Calculated properties

ordered Hg0.2Zn0.8Te (space group P2_1) / r2SCAN+rVV10 / V/N 29.3 Å^3/atom